tetragonal Ag12GeO16S2Sn [I-4m2]
functional: SCAN
remark: doubtful: it includes the strain energy of another functional's geometry
heat of formation: -0.85 eV per atom